DFT results

gamma-CuBr (F-43m) / DFT-PBEsol / energy relative to the Pa-3 structure: -34.61 meV/atom
Bi2 Pt1 (P-3m1), C2/m before relaxation / DFT-r2SCAN (remark: doubtful: it includes the strain energy of another functional's geometry) / energy relative to the Pa-3 structure: 49.89 meV/atom
Mn1 Te2 (P63/mmc) / DFT-r2SCAN (remark: doubtful: it includes the strain energy of another functional's geometry) / energy relative to the Pa-3 structure: 18.32 meV/atom